When CoSn2 (cobalt distannide) in I4/mcm is calculated with PBEsol+DMFT, the largest lasting moment of a d shell in the paramagnet is 0.179 μB and the largest instantaneous moment of a d shell is 1.392 μB.
We ran PBEsol+DMFT on a vanadium substitutional on Sr in Sr2SnO4 (strontium orthostannate) in Cmce (8.33% V) and found that its largest lasting moment of a d shell in the paramagnet is 2.900 μB and its largest instantaneous moment of a d shell is 2.979 μB.